Crystal, Case, Functional, Remark, Initial-state Ga 1s binding energy relative to the average for gallium in the defect-free film [eV], "Ga 1s binding energy shift without final-state effects, relative to the same atom in the absence of the defect [eV]"
amorphous InGaZnO4, "Ga atom (bonded to 4 O; 2.83 Å from the defect) at interstitial H (charge -1; as H on metal; nearest metals Zn at 1.8 Å, In at 2.0 Å, Ga at 2.8 Å, Ga at 3.1 Å and In at 3.2 Å)", r²SCAN, "not checked against measurements; a learned potential made the glass; usually not the lowest form at this charge; without the cell's charged background, about 0.2 eV higher per unit of positive charge; with the core hole its sign may differ", -0.01, 0.18